According to DFT-PBEsol, Cs_Na in double perovskite LaMgNaTeO6 (on 1 of 4 sublattice sites) has a cell length a of 5.603 Å, a lattice parameter b of 5.574 Å, a lattice constant c of 7.958 Å, an average distance from the dopant site to its 7 nearest neighbors of 2.904 Å and a volumetric strain based on volume per atom of 2.716 %.
At the DFT-HSE06 level, In_Ga in GaMg3Ca2 (R-3m) (on 1 of 4 sublattice sites) shows a substitutional energy of -0.23 eV.
According to DFT (LDA), In substituting for Zn in Cd3ZnSe4 (P-43m) (1 in 4) (remark: doubtful: it includes the strain energy of another functional's geometry) has a substitutional energy of 0.90 eV.
At the DFT-PBEsol level, NiCo2W (I-4m2) shows a bulk modulus B_0 of 288 GPa.
At the DFT-r2SCAN level, Zn_Al in AlWBa2O6 (Fm-3m) (on 1 of 4 sublattice sites) shows a cell length a of 7.979 Å, an average distance from the dopant site to its 6 nearest neighbors of 2.099 Å and a volumetric strain based on volume per atom of 1.960 %.
According to MACE-MPA-0 (machine-learned potential), Vac_Ir^0 (site 1 of 2) in IrBa (P63/mmc) (32-atom cell, Ir-rich growth conditions) has a defect formation enthalpy ΔH_f of 0.95 eV.
At the vdW-DF-cx level, GaFe4V3 (Pmmm) shows a magnetic moment per atom of 0.19 μB per atom.
At the DFT-PBEsol level, O_N (site 4 of 5) in ordered Ta0.2Nb0.8N (Cm) (O doping level: 10%) shows an electronic DOS in a window of about ±0.4 eV centered on the Fermi energy of 0.158 states/eV per atom.
According to DFT (LDA), SnAg3 (100) (Imm2) (6.3 Å thin film) (remark: doubtful: it includes the strain energy of another functional's geometry) has a surface energy σ of 0.97 J m-2.
At the LDA+U+SOC level, TlGdSe2 (11-20) (R-3m) (4.1 Å thin film) shows a magnetic moment per atom of 1.74 μB per atom.
According to HISS, Ir substituting for Co (next to 2 B) in Co21Ga2B6 (Fm-3m) (1 in 21) (remark: doubtful: the cells may be in different spin or electronic states, so their differences needn't come from the stated change) has an electronic DOS in a window of about ±0.4 eV centered on the Fermi energy of 0.186 states/eV per atom, a spin polarization around the Fermi energy of 16.00 %, a total spin magnetic moment of the cell of 33.63 μ_B and a maximum atom-resolved spin moment of 2.032 μ_B.
At the DFT-HSE06 level, Ba4ZrTaRu2O12 (R-3m) shows a calculated energy band gap of 0.00 eV.
At the DFT-r2SCAN level, MnB4O7 (Cmcm) shows a cell length a of 10.89 Å, a lattice parameter b of 6.643 Å and a lattice constant c of 5.195 Å.
At the PET-MAD-S 1.6 (machine-learned potential) level, Pd4Ge (100) (Cmmm) (8.0 Å thin film) shows a surface energy σ of 1.38 J m-2.
At the optB88-vdW level, Al3RuTa2 (10-10) (P63/mmc) (13.3 Å thin film) shows a work function φ of 3.99 eV.
According to DFT-r2SCAN, Te_Cd^0 in CdPb2STe2 (P-3m1) (24 atoms/cell) (remark: doubtful) has a total spin magnetic moment of the cell of 0.335 μ_B and a maximum atom-resolved spin moment of 0.104 μ_B.
At the DFT-HSE06 level, the (11-20) surface of YLuO3 (R3c) (11.4 Å film) shows an ionization energy of 6.50 eV.
According to PET-OMAD-S (machine-learned potential), Vac_Ge^0 (8-fold site) in hafnium digermanide (Cmcm) (30-atom cell, Hf-rich growth conditions) has a defect formation enthalpy ΔH_f of 0.25 eV.
According to DFT (LDA), Sn3CdSe4 (10-10) (R-3m) (6.0 Å thin film) has an ionization energy of 4.95 eV.
At the HISS level, ZnPtRhTi (I-4m2) shows an electronic DOS in a window of about ±0.2 eV centered on the Fermi energy of 0.263 states/eV per atom and a mean Fermi speed of 7.750 10⁵ m/s.
At the DFT-r2SCAN level, Te substituting for P in MgGeP2 (I-42d) (1 in 16) shows a substitutional energy of 1.14 eV.
At the EAM (force field) level, AuW (110) (Pm-3m) (9.0 Å thin film) shows a surface energy σ of 1.03 J m-2.
According to DFT-r2SCAN, ZrCu2Te3 (001) (C2/m) (7.1 Å thin film) has a work function φ of 4.20 eV.
According to vdW-DF-cx, Ge_i^0 in ordered GeS0.5Te0.5 (R3m) (28-atom host supercell, chemical potentials taken from the elemental phases) (remark: doubtful: it includes the strain energy of another functional's geometry) has a defect formation enthalpy ΔH_f of 2.37 eV.